{"compound": "ThSiH", "space_group": "No. 63", "method": "r2SCAN+rVV10", "formation enthalpy [eV per atom]": -0.71}
{"compound": "W2TcAsSe5", "space_group": "No. 8", "method": "optB86b-vdW", "formation enthalpy [eV per atom]": -0.44}
{"compound": "Na2CuAlP2", "space_group": "No. 72", "method": "vdW-DF3-opt2", "density [g/cm³]": 3.07, "energy relative to competing phases [meV per atom]": -11}
{"compound": "Tb6MgO6Cl8", "space_group": "No. 115", "method": "r2SCAN+rVV10", "density [g/cm³]": 5.93, "energy relative to competing phases [meV per atom]": 30}